Calculated properties

Within r²SCAN on r²SCAN+rVV10 geometries, a surface Zr atom (bonded to 6 O, and to O of the adsorbate; 1.6 Å below the adsorbate-free surface's top heavy atom) beside intact adsorbed CF3COOH on hydroxylated monoclinic ZrO2(-111), with 4.5 bridging OH per nm² (coverage 0.75 per nm²) (remark: at best metastable, as a reacted form is lower; a bond of the surface opens) is found to have a ground-state partial charge on Zr from Bader analysis of 2.63 e and a final-state Bader charge of Zr, including the core-hole charge of 2.67 e.

Within HSE06, a germanium vacancy (V_Ge) near the interface of SiO2 with (001)-oriented Si0.5Ge0.5 biaxially strained to match silicon (Si0.5Ge0.5 side of interface 2, d = 9.0 Å, NN = 2 Ge + 2 Si) (remark: one site in one model) is found to have a net spin moment of the cell at charge +1 of 1 μB, a shortest distance between neighbouring atoms across the vacancy, Si-Ge, charge state +1 of 3.19 angstrom and a peak single-atom spin from Hirshfeld population analysis, on Si, in the +1 charge state of 0.45 μB.

the reaction of Ta(NH2)3I2 with NH3 to form Ta(NH2)4I and HI in the gas phase was studied in ωB97M-V//ωB97X-D3(BJ), where its ratio of the Eckart tunneling-corrected to the uncorrected rate constant for the highest TS at 100 °C equals 1, its ratio of the Eckart tunneling-corrected to the uncorrected rate constant for the highest TS at 200 °C equals 1, its ratio of the Eckart tunneling-corrected to the uncorrected rate constant for the highest TS at 300 °C equals 1 and its ratio of the Eckart tunneling-corrected to the uncorrected rate constant for the highest TS at 400 °C equals 1.

An O atom (of a hydroxyl; neighbours Ga at 2.02 Å (which has 5 O), Ga at 2.15 Å (5 O), In at 2.32 Å (6 O); H at 0.991 Å; 0.99 Å from the defect) at interstitial H (charge +1; as a hydroxyl; nearest metals Ga at 2.5 Å, Ga at 2.6 Å, In at 2.8 Å, Ga at 2.8 Å and Ga at 2.8 Å) in non-crystalline In-Ga oxide of metal composition In:Ga = 1:5 (spectral broadening 1 eV, measured ZnO peak used as the energy calibration standard) was studied in LAK with a full core hole on r²SCAN geometries (remark: not checked against measurements; a learned potential made the glass; includes a lasting rearrangement of the glass), where its O K-edge absorption cross section at the 1st of 2 peaks equals 1.22 Mb and its O K-edge XANES peak height (absolute cross section, 2nd of 2 peaks) equals 1.04 Mb.

Within HISS, a water molecule added to amorphous gallium–zinc oxide (Ga:Zn = 1:1), either intact or as two hydroxyl groups (at a site beside a void where it rests at charge 0 as two hydroxyls, with O bonded to Ga at 1.92 Å, Zn at 2.12 Å, and O bonded to Zn at 2.07 Å, Zn at 2.13 Å, Zn at 2.20 Å) (remark: a learned potential made the glass; not checked against measurements, and a related check on crystals missed; one site in one model; includes a lasting rearrangement of the glass) is found to have a ΔE(molecule → 2 OH) of -0.99 eV.

the reactant complex of the gas-phase abstraction Ru(chd)(CO)3 + Br → Ru(cyclo[CH2CHCHCHCHCH])(CO)3 + HBr (doublet; chd: 1,3-cyclohexadiene) was studied in ωB97X-V, where its C-H internuclear distance for the bond broken in going from reactants to products equals 1.10 angstrom, its C-H Mayer bond order (bond broken by the reaction) equals 0.92, its Br–H separation for the bond created by the reaction equals 2.97 angstrom and its Mayer bond order for the bromine–hydrogen bond established in the course of the reaction equals 0.00.

An O atom (neighbours In at 2.01 Å (which has 5 O), In at 2.02 Å (6 O), In at 2.08 Å (6 O); 2.73 Å from the defect) at interstitial H (charge -1; as H on metal; nearest metals In at 1.9 Å, In at 1.9 Å, In at 3.1 Å, In at 3.3 Å and Zn at 3.4 Å) in non-crystalline In-Zn oxide of metal composition In:Zn = 5:1 was studied in LAK on r²SCAN geometries (remark: such values missed their lab check; a learned potential made the glass; usually not the lowest form at this charge), where its nuclear quadrupole coupling constant C_Q of ¹⁷O equals 4.26 MHz and its electric-field-gradient (EFG) asymmetry η equals 0.06.

Within r²SCAN ΔSCF, Ta on W's site next to a vacancy of W in 2H-WS2 [P63/mmc] (2H polytype, at the measured lattice, charge -1, atom: Ta with 6 S at 2.40 to 2.46 Å and 1 W at 3.05 Å, part of the defect) (remark: such values missed their lab check, which had only other elements; the frozen core may make Ta's shifts 10 to 20% too large) is found to have a ΔE_B(Ta 4f) relative to Ta_W (q = -1) of 0.35 eV, an initial-state contribution to the Ta 4f core-level shift relative to substitutional Ta on the W site in charge state -1 of 0.34 eV and a core-hole screening contribution to the Ta 4f binding-energy shift with respect to substitutional Ta_W with charge -1 of 0.01 eV.

Si–O bond cleavage in the silicon oxynitride cluster model Si(OH)3-OSi(NH2)3 by HF together with H3O⁺ in aqueous solution (microsolvated by 3 additional H2O, c(preassociated etchant) = 1 mol/L, associative path) was studied in ωB97M-V/C-PCM//B3LYP-D4 (remark: this method missed its lab check; the change with temperature is unreliable), where its log10 of the Eyring rate constant per bond (s⁻¹) at 80 °C and 1 M preassociated etchant equals 8.0.

Within ωB97M-V//r²SCAN+rVV10, F2 on a fluorinated bixbyite In2O3(111) slab with 3.4 F in bridging sites per nm² (coverage 0.56 per nm², reacted: split into 2 × F (on In), 1 F-F bond opened) (remark: not checked against measurements; other products may be lower) is found to have an energy change on reactive adsorption of the gas-phase molecule (negative if exothermic) of -3.44 eV.

subsurface interstitial H under the Al-terminated NiAl(100) surface (the most weakly bound atom of an adsorbed layer of 10.6 H atoms/nm² (7 per cell), with the others left on the surface, most stable site 2.15 to 4.3 Å deep) was studied in BEEF-vdW on rescaled rev-vdW-DF2 geometries (remark: the same calculation in rev-vdW-DF2 missed its lab check on pure metals), where its energy relative to the adsorbed state H* equals 1.01 eV.

Within HSE06, F on the O site adjacent to La on the Hf site in monoclinic hafnium dioxide [P21/c, monoclinic] (charge +1, spin 1/2, on the O site with 3 Hf at a mean 2.08 Å, about C1 symmetry, nucleus: Hf with 7 O at 2.01 to 2.32 Å, 2.11 Å from the atom with the most spin) is found to have an integrated spin magnetization in the atom's Voronoi volume of -0.013 electrons, a N_s↑ − N_s↓ in the atom's PAW sphere of -0.001 electrons and a d-orbital spin population in the atom's PAW sphere of -0.013 electrons.